First-principles data

With SOGGA, we obtain for Ta5AgIn4 (space group P4/mmm, tetragonal) an electronic density of states near the Fermi level (within about 0.2 eV) of 0.569 states/eV per atom. Calculations on La4PTe2S (space group P2/m, monoclinic) with LDA yield an electronic density of states near the Fermi level (within about 0.2 eV) of 0.475 states/eV per atom. With HSE03, we obtain for Co2PdAl4 (space group Imm2, orthorhombic) an electronic density of states near the Fermi level (within about 0.2 eV) of 0.359 states/eV per atom. Calculations on Ni7Si (space group P-6m2) with LDA yield an electronic density of states near the Fermi level (within about 0.2 eV) of 1.540 states/eV per atom, a spin polarization near the Fermi level of -48.78 %, a Hill shear modulus of 89.12 GPa, a Hill Young's modulus EH of 239.7 GPa, an elastic stiffness coefficient c11 of 397.7 GPa and an elastic stiffness coefficient c12 of 205.4 GPa. With PBEsol, we obtain for YAu4Ag2 (space group I4/mmm, tetragonal) ((001) in-plane biaxial strain of +2%) an electronic density of states near the Fermi level (within about 0.2 eV) of 0.513 states/eV per atom, a strain-induced change in total energy of 8.535 meV/atom and a mean in-plane stress (negative in compression) of 3.701 GPa. With PBEsol, we obtain for LaCo2B2 (space group I4/mmm, tetragonal) (in the unit cell of LaTi2B2) an electronic density of states near the Fermi level (within about 0.2 eV) of 0.808 states/eV per atom. With r2SCAN, we obtain for TiNiSi2 (space group Cmcm) an electronic density of states near the Fermi level (within about 0.2 eV) of 0.257 states/eV per atom, a Hill shear modulus of 80.75 GPa, a Hill Young's modulus EH of 207.1 GPa, a Voigt-Reuss-Hill Poisson ratio ν_VRH of 0.283, a polycrystalline longitudinal sound velocity of 7.308 km s⁻¹ and a polycrystalline transverse sound velocity of 4.022 km s⁻¹. With HSE06, we obtain for Ti2VMo2 (space group R-3m, rhombohedral) (under 4 GPa) an electronic density of states near the Fermi level (within about 0.2 eV) of 0.937 states/eV per atom. Calculations on AgAl4 (space group R-3m, rhombohedral) (uniaxial [1-100] strain of -3.6%) with HISS yield an electronic density of states near the Fermi level (within about 0.2 eV) of 0.246 states/eV per atom, a strain-induced change in total energy of 10.23 meV/atom and a uniaxial stress (tension positive) of -5.818 GPa. Calculations on SrLaGa8 (space group C2/m, monoclinic) ((001) in-plane biaxial strain of +1.5%) with PBEsol yield an electronic density of states near the Fermi level (within about 0.2 eV) of 0.345 states/eV per atom, a strain-induced change in total energy of 2.507 meV/atom and a mean in-plane stress (negative in compression) of 1.017 GPa. Calculations on HCl (space group Pm-3m, cubic) (under 1.5 GPa) with rev-vdW-DF2 yield an electronic density of states near the Fermi level (within about 0.2 eV) of 0.885 states/eV per atom, a mean carrier speed at the Fermi energy of 4.176 10⁵ m/s and an enthalpy difference with respect to the Pnma structure of 1647 meV/atom. With WC, we obtain for Zr3NbCN3 (space group Amm2, orthorhombic) an electronic density of states near the Fermi level (within about 0.2 eV) of 0.321 states/eV per atom.